Calculated properties

According to DFT-r2SCAN, monoclinic HgGe2ZnTe4 (C2/m, No. 12) has an average of the 6 shortest interatomic distances from the Ge site of 2.965 angstrom.
At the MS0 level, tetragonal FrPb2F5 (I4/mmm, No. 139) shows an average electron effective mass of 0.41 m₀.
At the DFT (LDA) level, tetragonal ZrV5C6 (P4/mmm, No. 123) (on the lattice of ZrTi5C6) shows a density of states N(E) averaged over approximately E_F ± 0.4 eV of 0.652 states/eV per atom.
At the rev-vdW-DF2 level, C54 RuAl2 (+1.5% uniaxial strain along [010]) shows an atomic volume of 14.2 A^3/atom.
At the DFT-HSE06 level, hexagonal Ti6RhTe2 (P-62m, No. 189) shows a theoretical electronic band gap of 0.00 eV.
At the DFT-r2SCAN level, rhombohedral LuGaB2O6 (R-3, No. 148) shows a hole effective mass m_h* harmonically averaged over directions of 1.824 m₀, a Hill shear modulus of 86.40 GPa, a Hill-averaged Young's modulus of 224.1 GPa, a max. Γ phonon freq. (computed cell) of 1232 cm⁻¹, an enthalpy of mixing ΔH_mix from the R-3c end members LuBO3 and GaBO3 of -2.364 meV/atom and a Poisson's ratio ν_H in the Hill approximation of 0.297.
At the DFT-r2SCAN level, cubic Mn3Si (Pm-3m, No. 221) shows a net magnetization of 1.81 μB/atom.
According to DFT-PBEsol, CdGa4Sb4Se (R3m) has a heat of formation of -0.20 eV atom⁻¹.
According to PET-MAD-S 1.6+D3(BJ) (machine-learned potential), monoclinic InSe (C2/m, No. 12) (-1.5% biaxial strain in the (100) plane) (remark: doubtful: it relaxed to a cell whose proportions differ from the given one's by over 8%) has an E_strained − E_unstrained of 2.273 meV/atom and an average in-plane normal stress (+ tensile, − compressive) of -0.899 GPa.
At the DFT-HSE06 level, SrNiSn2Ge (I4mm) shows a density of states N(E) averaged over approximately E_F ± 0.2 eV of 0.251 states/eV per atom.
According to DFT-r2SCAN, monoclinic KNa2SbSe3S (Cm, No. 8) has an atomic volume of 28.2 A^3/atom.
According to SevenNet-0 (machine-learned potential), YScSe2O6F2 (Pm) has a heat of formation of -2.36 eV atom⁻¹.